Ta at the Σ13(510)[001] symmetric tilt GB in bcc Mo, dopant on Mo site, 1.32 dopant atoms/nm² by LAK + Landauer transport (remark: the same calculation in r2SCAN missed its lab check on pure metals' clean boundaries; may not be converged) -> impurity-induced excess boundary resistance (resistance × area) 0.006 fΩ m², ASR (area-specific resistance) 0.631 fΩ m², mean electron reflection probability 42.9 %, Landauer conductance per unit area 0.6804 ×10¹⁵ S/m²
fcc Cu Σ9 (221)[1-10] symmetrical tilt grain boundary containing Mn, dopant on Cu site, 2.61 dopant atoms/nm² by LDA + Landauer transport (remark: the same calculation in r2SCAN missed its lab check on pure metals' clean boundaries; the functionals differ widely on the added resistance; what a magnetic solute adds depends strongly on the functional; may not be converged) -> impurity-induced excess boundary resistance (resistance × area) 0.084 fΩ m², ASR (area-specific resistance) 0.327 fΩ m², mean electron reflection probability 27.2 %, Landauer conductance per unit area 0.8313 ×10¹⁵ S/m²
Σ3 (112)[1-10] symmetric tilt grain boundary of CsCl-structured NiAl with O in interstitial sites, GB solute coverage = 4.98 atoms nm⁻² by LAK + Landauer transport (remark: the same calculation in r2SCAN missed its lab check on pure metals' clean boundaries) -> impurity-induced excess boundary resistance (resistance × area) 0.625 fΩ m², ASR (area-specific resistance) 0.930 fΩ m², mean electron reflection probability 49.3 %, Landauer conductance per unit area 0.5296 ×10¹⁵ S/m²
Sn impurity at the hcp Ru (10-12)[1-210] symmetric tilt GB, dopant on Ru site, 1.46 dopant atoms/nm² by r2SCAN + Landauer transport (remark: this method missed its lab check on pure metals' clean boundaries; may not be converged) -> impurity-induced excess boundary resistance (resistance × area) 0.062 fΩ m², ASR (area-specific resistance) 0.606 fΩ m², mean electron reflection probability 51.4 %, Landauer conductance per unit area 0.8473 ×10¹⁵ S/m²